DFT-PBE gives Ni₆Mo₂Ge₃ in Pmmn a length of lattice vector a of 3.542 Å, a lattice parameter b of 13.57 Å and a lattice parameter c of 5.861 Å.